First-principles data

formula; system; theory; remark; a_iso(²⁷Al) [MHz]; ²⁷Al anisotropic hyperfine constant b (A∥ = a + 2b) [MHz]
wurtzite aluminium nitride; point defect W_Al, charge 0, spin 3/2, about Cs symmetry, nucleus: Al with 4 N at 1.86 to 1.90 Å, 3.31 Å from the atom with the most spin, mean of 2 alike; HSE06; "the ground state is unsure; the isotropic part lacks core polarization"; 6.63; 0.48